DFT results

low-density non-crystalline InGaZnO4 (mass density 5.53 g/cm³), Zn atom (bonded to 4 O at 1.90 to 2.06 Å), non-defective cell, melt-quench realization 2 / r²SCAN with semicore states (remark: such values missed their lab check; a learned potential made the glass) / ⁶⁷Zn quadrupole coupling C_Q (eQV_zz/h): -26.5 MHz